Calculated properties

At the r2SCAN+rVV10 level, La4IrSeS2 (P2/m) shows an elastic constant (C44) of 55.5 GPa, an elastic constant (C55) of 30.7 GPa, an elastic constant (C66) of 39.5 GPa, an elastic constant (C15) of 1.2 GPa, an elastic constant (C25) of 15.5 GPa and an elastic constant (C35) of 5.8 GPa.

According to r2SCAN shifted to the HSE06 gap, Rb3LaPm2O6 (C2/m) has a refractive index at long wavelengths of 1.85, an electronic permittivity of 3.43, a refractive index at 589 nm of 1.88, a birefringence at long wavelengths of 0.080, a birefringence at 589 nm of 0.087 and a Abbe number of 36.